Computed values

Task: estimate the r2SCAN on r2SCAN+rVV10 geometries result for a C atom (bonded to 2 O, and to O and Zr of the surface) of intact adsorbed CO2 on surface-hydroxylated m-ZrO2(-111) (4.5 OH_br/nm²) (θ = 0.75 nm⁻²) (remark: a bond of the surface opens).
Answer: initial-state Bader charge of C (no core hole) 2.27 e